First-principles data

* a-InGaZnO$_{4}$ (cooling rate 270 K/ps), In atom (bonded to 5 O; 3.18 Å from the defect) at an O vacancy holding two H (charge 0; as two H on metals; the missing O was bonded to 2 In and 1 Ga; nearest metals Ga at 1.8 Å, In at 2.3 Å, Zn at 2.8 Å, In at 2.9 Å and Zn at 3.5 Å): HSE06 on r²SCAN geometries (remark: such values missed their lab check, which had only other elements; a learned potential made the glass; includes a lasting rearrangement of the glass) QCC C_Q for In-115 172 MHz